First-principles data

When the etch step (*Si)(*SiH)2Si(OH) + H2O(g) + NH3(g) → (*Si)(*SiH)Si(OH)2 + *SiH2 + NH3(g) (H2O breaking the Si-Si chain bond, with NH3 as the proton's relay) on Si(110) with a single hydrogen atom chemisorbed on each first-layer silicon atom (periodic slab with a lateral area of 1.25 nm²) is calculated with HSE06-D3(BJ)//r2SCAN+rVV10 with a CCSD(T) cluster correction (remark: r2SCAN+rVV10 missed its lab check on barriers), the activation energy from the adsorbed state is 2.54 eV, the transition state energy ETS referenced to the free reactants is 1.73 eV and the reverse barrier height measured from the adsorbed product state is 1.99 eV.
When the etch step (*O)GeF3 + HF(g) → *OH + GeF4(g) (HF breaking the last Ge-O back bond; once the site has reacted with 2 HF; Ge in place of the reacting Si atom; the site also has a dative bond to *OH) on α-cristobalite SiO2(101) with 4.9 single silanols per nm² (1.63 nm² cell) is calculated with RPBE//r2SCAN+rVV10 (remark: r2SCAN+rVV10 missed its lab check on barriers; the reference surface relaxed to a lower form; the saddle covers only part of the step), the activation energy from the adsorbed state is 1.11 eV, the transition state energy ETS referenced to the free reactants is 0.87 eV and the overall energy barrier (largest increase from any state to a subsequent one, including desorption) is 1.11 eV.
When the reaction SiH3CH3(g) → SiH2CH3* + H* (dissociative adsorption) at the two atoms of one dimer (bare Ge and bare Ge) on clean Ge/Si(001)-(2×1) surface with three Ge layers on top (2.36 nm² slab cell) is calculated with HSE06-D3(BJ)//r2SCAN+rVV10 (remark: r2SCAN+rVV10 missed its lab check on barriers), the activation energy from the adsorbed state is 0.65 eV, the relative energy of the transition state (zero = separated reactants) is 0.07 eV, the reverse reaction barrier is 1.77 eV and the overall activation energy, largest rise from any state to a later one is 0.65 eV.